Simulation summary

compound & system & theory & remark & EB of occupied level 14 (numbered from the HOMO, degenerate levels grouped) [eV] & EB of occupied level 15 (numbered from the HOMO, degenerate levels grouped) [eV] & EB of occupied level 16 (numbered from the HOMO, degenerate levels grouped) [eV] & EB of occupied level 17 (numbered from the HOMO, degenerate levels grouped) [eV] & EB of occupied level 18 (numbered from the HOMO, degenerate levels grouped) [eV] & EB of occupied level 19 (numbered from the HOMO, degenerate levels grouped) [eV] \\
\hline
gaseous Ga(NH2)(NHtBu)2 & name: amidobis(tert-butylamido)gallium & G0W0@ωB97X-D3(BJ)//ωB97X-D3(BJ) & not checked against measurements & 15.1 & 15.6 & 16.0 & 16.2 & 18.2 & 22.2 \\